Calculated properties

* AuCaP (#194): anisotropic Eliashberg theory in PBEsol anisotropic Eliashberg Tc 0.0 K
* Be4CoSi (#216): anisotropic Eliashberg theory in PBEsol anisotropic Eliashberg Tc 0.7 K